DFT results

InGaZnO4 (P2/m), Ir on Ga's site, Ga and Zn ordered in rows, charge +3, spin 1/2, about Cs symmetry, nucleus: In with 6 O at 2.15 to 2.23 Å, 4.87 Å from the atom with the most spin | HSE06 | ¹¹⁵In nuclear quadrupole coupling constant 187 MHz | asymmetry of the EFG tensor 0.41 | N↑ − N↓ in the atom's Voronoi cell 0.000 electrons
bixbyite In2O3 (Ia-3), interstitial H next to interstitial O, charge 0, spin 1/2, about C1 symmetry, nucleus: In with 6 O at 2.13 to 2.26 Å, 2.5 Å from the atom with the most spin | PBEsol on HSE06 geometries (remark: this charge is never the stable one) | ¹¹⁵In nuclear quadrupole coupling constant 153 MHz | N↑ − N↓ in the atom's Voronoi cell -0.002 electrons